Compound & Case & Theory & N(E) within ~0.2 eV of E_F [states/eV per atom] & E_strain [meV per atom] & Mean biaxial stress (tension positive) [GPa] \\
\hline
CuPt-ordered GaAs0.5Sb0.5 & -1.5% (0001) biaxial strain & DFT-PBEsol & 0.025 & 4.834 & -2.078 \\